Simulation summary

Compound  Space group  System  Method  Remark  Vacuum work function [eV]
(010) TaMoN surface  Cm  slab thickness = 4.4 Å  MVS  -  3.61
(010) FeCoPt2 surface  Cm  slab thickness = 6.7 Å  vdW-DF-cx  -  4.51
(101) Sr2PdGa10 surface  I4/mmm  slab thickness = 12.9 Å  DFT-HSE06  -  3.96
(11-20) Hf2NiCu3Al2 surface  P3m1  slab thickness = 4.1 Å  DFT-PBEsol  -  4.37
Au3GaSn  P21/m  (100) surface, 10.9 Å film  GAM  -  4.28
La2GeI2  -  Se_I center in a sheet, 1 of 14 replaced  DFT (LDA)  doubtful  5.08
La3Pd6Zn2Al  P-3m1  (10-10) surface, 9.8 Å film  DFT-r2SCAN  -  3.49
(10-10) GaAl2C surface  P63/mmc  slab thickness = 7.9 Å  DFT (LDA)  -  4.32
Pt3AuZn2  P4/mmm  (110) surface, 4.0 Å film  DFT-r2SCAN  -  5.18
(100) Mn2Fe5 surface  P-1  slab thickness = 8.7 Å  DFT-HSE06  -  4.02
Pt4NiAg  P4/mmm  (101) surface, 10.7 Å film  DFT-r2SCAN  -  4.96
(010) NiAuSn2 surface  Pmmn  slab thickness = 9.0 Å  DFT-HSE06  -  4.56